We ran AM05 on a Ge_Ag× center in CaAg2Ge2 in I4/mmm (25-atom supercell) and found that its density of states within about 0.4 eV of the Fermi energy is 0.269 states/eV per atom.

When Pb substituting for In in L12 Pt3In in Pm-3m (25% Pb) is calculated with DFT-PBEsol, the density of states within about 0.4 eV of the Fermi energy is 0.616 states/eV per atom.

We ran HISS on YPd6Ga4 in P-6m2 and found that its density of states within about 0.4 eV of the Fermi energy is 0.321 states/eV per atom.

We ran DFT-HSE06 on a Sn_Si center (next to 2 Co, 2 Ni and 6 Si) in RuCo2Ni2Si10 in I4/mmm (with 5% tin) (remark: doubtful: the cells may differ in a second way, such as a distortion that only some of them made, so their differences needn't come from the stated change) and found that its density of states within about 0.4 eV of the Fermi energy is 0.229 states/eV per atom.

We ran v2-sregTM on a Ti_Co center in CsCl-type CoSi in Pm-3m (with 25% titanium) and found that its density of states within about 0.4 eV of the Fermi energy is 0.608 states/eV per atom, its electron spin polarization in an energy window around E_F is -19.53 %, its net spin magnetic moment per cell is 1.349 μ_B and its largest on-site spin moment is 0.536 μ_B.

When a Si_Sb center (3-fold site) in BaSb3 in C2/m (substitution level 1/24) is calculated with N12, the density of states within about 0.4 eV of the Fermi energy is 0.214 states/eV per atom.

When a V_Ga× center (next to 5 Au) in YAu3Ga2 in P-1 (24-atom supercell) is calculated with DFT-HSE06, the density of states within about 0.4 eV of the Fermi energy is 0.327 states/eV per atom.

When Tl substituting for In in ZnIn2 in Fm-3m (1 in 16) is calculated with r2SCAN+SOC (remark: doubtful), the density of states within about 0.4 eV of the Fermi energy is 0.295 states/eV per atom.

When a vanadium atom occupying a manganese lattice site in LaMnSiN in P4/nmm (substitution level 1/8) is calculated with DFT-PBEsol, the density of states within about 0.4 eV of the Fermi energy is 0.455 states/eV per atom, the electron spin polarization in an energy window around E_F is 25.20 %, the net spin magnetic moment per cell is 8.589 μ_B and the largest on-site spin moment is 1.672 μ_B.

We ran DFT-PBEsol on SrMoF6 in R-3 (remark: doubtful: the average over energy may be far from the value at the Fermi level itself, and can even change the other way) and found that its density of states within about 0.4 eV of the Fermi energy is 0.515 states/eV per atom.

When a Sn_i× center in Zr3Nb2Sn3 in P63/mcm (32-atom supercell) is calculated with DFT-HSE06, the density of states within about 0.4 eV of the Fermi energy is 0.428 states/eV per atom.

We ran r2SCAN+D3(BJ)-ATM on a Ta_Mo center (site 4 of 4) in ordered MoGe0.75Si1.25 in P4mm (substitution level 1/16) and found that its density of states within about 0.4 eV of the Fermi energy is 0.170 states/eV per atom.

We ran optPBE-vdW on Zr5NbC6 in C2/m and found that its density of states within about 0.4 eV of the Fermi energy is 0.208 states/eV per atom.

When Al substituting for Ge (next to 4 Co) in Sr2RuCo3Ge4 in C222 (1 in 12) is calculated with DFT-HSE06, the density of states within about 0.4 eV of the Fermi energy is 0.312 states/eV per atom.

When a Ga_Al center (next to 6 Al, 4 Co, 2 Ni and 2 Ru) in Ru2Co3NiAl6 in Pmmm (substitution level 1/12) is calculated with DFT-r2SCAN (remark: doubtful), the density of states within about 0.4 eV of the Fermi energy is 0.365 states/eV per atom, the electron spin polarization in an energy window around E_F is 9.55 %, the net spin magnetic moment per cell is 0.881 μ_B and the largest on-site spin moment is 0.751 μ_B.

We ran BEEF-vdW on La2Ni4AgP3 in P-4m2 and found that its density of states within about 0.4 eV of the Fermi energy is 0.567 states/eV per atom.

When a Co_Pt center (site 4 of 4) in ScFe2Pt9 in P4/mmm (with 2.78% cobalt) is calculated with DFT-r2SCAN (remark: not the ground state), the density of states within about 0.4 eV of the Fermi energy is 0.628 states/eV per atom, the electron spin polarization in an energy window around E_F is -12.39 %, the net spin magnetic moment per cell is 42.4 μ_B and the largest on-site spin moment is 3.642 μ_B.

We ran HSE12s on a Pb_Sn center in Pd2AuSnSb in P3m1 (substitution level 1/6) and found that its density of states within about 0.4 eV of the Fermi energy is 0.296 states/eV per atom.

When Co substituting for Au in A15 V3Au in Pm-3n (1 in 8) is calculated with AM05, the density of states within about 0.4 eV of the Fermi energy is 1.391 states/eV per atom.

We ran DFT-PBEsol on Hf4Zr8Ag3Au in I4/mmm and found that its density of states within about 0.4 eV of the Fermi energy is 0.832 states/eV per atom and its ΔE_mix vs. P4/mmm HfZr2Ag and P4/mmm HfZr2Au is -1.211 meV atom⁻¹.

We ran BLYP on S substituting for O (next to 2 Ti) in Sr3NbTi2O9 in P-3m1 (1 in 27) and found that its density of states within about 0.4 eV of the Fermi energy is 0.195 states/eV per atom.

When a neutral V vacancy (site 2 of 2) in V5MnSi2 in P-4m2 (32-atom cell) is calculated with HSEsol (remark: doubtful: the average over energy may be far from the value at the Fermi level itself, and can even change the other way), the density of states within about 0.4 eV of the Fermi energy is 0.445 states/eV per atom.

When MnCrAl2B2 in C2/m is calculated with optB86b-vdW, the density of states within about 0.4 eV of the Fermi energy is 0.548 states/eV per atom.

We ran N12 on a Sn_Sb center (site 5 of 5) in ordered GaAs0.375Sb0.625 in P1 (substitution level 1/10) and found that its density of states within about 0.4 eV of the Fermi energy is 0.135 states/eV per atom.

We ran DFT-r2SCAN on a neutral Hf vacancy in Hf2PdAl3 in P63/mmc (36-atom cell) and found that its density of states within about 0.4 eV of the Fermi energy is 0.694 states/eV per atom.

We ran LAK on Ta3V7Ge6 in P-62m and found that its density of states within about 0.4 eV of the Fermi energy is 0.582 states/eV per atom.

We ran HSEsol on In substituting for Zn (4-fold site) in CaZn3Al in I4mm (1 in 15) and found that its density of states within about 0.4 eV of the Fermi energy is 0.342 states/eV per atom.

When a Zn_Si center in Rh5Ge2Si in Pbam (substitution level 1/4) is calculated with DFT-r2SCAN, the density of states within about 0.4 eV of the Fermi energy is 0.521 states/eV per atom.

We ran DFT-HSE06 on a Cu_Pd center in MgRh2PdB in P2/m (substitution level 1/6) and found that its density of states within about 0.4 eV of the Fermi energy is 0.537 states/eV per atom.

We ran SOGGA on Ti4SiN3 in P63/mmc and found that its density of states within about 0.4 eV of the Fermi energy is 0.455 states/eV per atom, its G_Hill is 153.3 GPa, its Young's modulus (Voigt–Reuss–Hill average) is 378.9 GPa, its elastic stiffness constant C11 is 415.0 GPa, its elastic stiffness constant C12 is 143.4 GPa and its elastic stiffness constant C13 is 152.6 GPa.

We ran HSEsol on Ta2NbW3Mo6 in Immm and found that its density of states within about 0.4 eV of the Fermi energy is 0.391 states/eV per atom.

When a Ca_i× center in Ca3Mg3In8 in C2/m (28-atom supercell) is calculated with r2SCAN+SOC, the density of states within about 0.4 eV of the Fermi energy is 0.361 states/eV per atom.